## PtCu2Al4 (space group Cmmm)
HSE06 hybrid DFT results
formation enthalpy: -0.54 eV per atom

## AlGa3BN5 (space group #160)
DFT (PBEsol) results
orientationally averaged effective hole mass (harmonic average): 0.562 m_0
polycrystalline shear modulus in the Voigt-Reuss-Hill approximation: 60.05 GPa
Hill Young's modulus EH: 164.4 GPa
second-order elastic constant C11: 268.4 GPa
second-order elastic constant C12: 226.0 GPa

## BiSc3Se6 (space group Pm)
DFT-LDA results
conduction-band effective mass: 0.75 m_0

## MgRuGa (space group Pmmm), +0.8% biaxial strain in the (100) plane
DFT (PBEsol) results
near-Fermi-level density of states (DOS, window half-width ≈ 0.2 eV): 0.642 states/eV per atom
Fermi velocity averaged over the Fermi surface: 4.272 10⁵ m/s
ΔE vs. the undeformed cell: 1.232 meV per atom
mean in-plane stress (negative in compression): 1.055 GPa

## Al2AgAu2La (space group #164)
OFR2 results
mean atomic volume: 20.0 Å³/atom

## RbAsF4 (space group C2)
DFT (PBEsol) results
theoretical bandgap energy: 4.74 eV

## Co3NiF4Br4 (space group Cm)
r2SCAN meta-GGA results
magnetic moment: 0.92 Bohr magnetons per atom

## Mo2Nb2CN2 (space group #44)
r2SCAN meta-GGA results
mean atomic volume: 11.5 Å³/atom

## Ga4PAsSb2 (space group #25), +0.75% uniaxial strain along [010]
r2SCAN meta-GGA results
ΔE vs. the undeformed cell: 0.461 meV per atom
uniaxial tensile stress (negative in compression): 0.790 GPa

## CaTaVO6 (space group Cm)
DFT (PBEsol) results
bulk modulus B: 24 GPa

## Ru2SrGeAs (space group #107), +2% biaxial strain in the (001) plane
DFT (PBEsol) results
near-Fermi-level density of states (DOS, window half-width ≈ 0.2 eV): 0.478 states/eV per atom
ΔE vs. the undeformed cell: 10.69 meV per atom
mean in-plane stress (negative in compression): 4.586 GPa

## RuIrW2 (space group #139)
HSE12s results
bulk modulus B: 367 GPa

## ScAsS2 (space group #15)
r2SCAN meta-GGA results
near-Fermi-level density of states (DOS, window half-width ≈ 0.2 eV): 0.201 states/eV per atom

## LiTaN2 (space group I-42d), on the lattice of LiVN2
r2SCAN meta-GGA results
static dielectric constant κ: 10.0

## BeZnSeTe (space group P3m1), at 1.5 GPa
HSE06 hybrid DFT results
theoretical bandgap energy: 2.38 eV

## YNaS2 (space group #141)
optB88-vdW results
formation enthalpy: -2.10 eV per atom

## Al3Ga2N5 (space group #139), at 2 GPa
PET-OMAD-S (machine-learned potential) results
mean atomic volume: 8.7 Å³/atom

## Ga3Fe (space group #136)
r2SCAN meta-GGA results
lowest Γ-point phonon frequency excluding acoustic modes (imaginary reported as negative): 67.27 1/cm

## Ga2Co3B2 (space group #65)
r2SCAN meta-GGA results
remark: without LO-TO splitting
highest Γ-point phonon frequency: 881 1/cm

## Cu2Al2SeSTe2 (space group C2), +1.5% uniaxial strain along [010]
DFT (PBEsol) results
lowest Γ-point phonon frequency excluding acoustic modes (imaginary reported as negative): 56.23 1/cm

## Al5P2As2Bi (space group #160), -1.5% biaxial strain in the (0001) plane
GFN1-xTB (tight binding) results
ΔE vs. the undeformed cell: 3.830 meV per atom
mean in-plane stress (negative in compression): -1.585 GPa

## Zn3AsClI2 (space group Pm)
r2SCAN meta-GGA results
Zn–neighbour distance averaged over the 4 closest atoms: 2.550 Å

## Pb4CaS5 (space group #71)
PET-MAD-S 1.6 (machine-learned potential) results
polycrystalline shear modulus in the Voigt-Reuss-Hill approximation: 28.44 GPa
Hill Young's modulus EH: 72.90 GPa
VRH Poisson's ratio: 0.282
polycrystalline longitudinal sound velocity: 3.787 km s⁻¹
transverse acoustic velocity vT in polycrystalline form: 2.087 km s⁻¹
Debye temperature (elastic): 233.2 K

## Si2GeSn (space group #156), -3% biaxial strain in the (10-10) plane
HSE06 hybrid DFT results
theoretical bandgap energy: 0.00 eV

## Ca3Se2Te (space group P-3m1)
DFT-LDA results
bulk modulus B: 53 GPa

## TiW (space group #227)
HSE06 hybrid DFT results
theoretical bandgap energy: 0.00 eV

## Mo2WO8 (space group #164), +3% biaxial strain in the (0001) plane
rVV10 results
near-Fermi-level density of states (DOS, window half-width ≈ 0.4 eV): 0.338 states/eV per atom
ΔE vs. the undeformed cell: 11.21 meV per atom
mean in-plane stress (negative in compression): 3.861 GPa

## Au2Cs3Br (space group #71)
MACE-MPA-0+D3(BJ) (machine-learned potential) results
remark: without LO-TO splitting
highest Γ-point phonon frequency: 90 1/cm

## W3RuO8 (space group #71)
r2SCAN+D3(BJ) results
formation enthalpy: -1.90 eV per atom

## BeZn3O4 (space group I-42m)
DFT-LDA results
theoretical bandgap energy: 1.72 eV

## ilmenite-type ZnGeO3 (space group R-3)
GW (G0W0@r2SCAN) results
theoretical bandgap energy: 4.73 eV

## Cd3GeI8 (space group #166), +1% biaxial strain in the (0001) plane
HSE06 hybrid DFT results
theoretical bandgap energy: 2.51 eV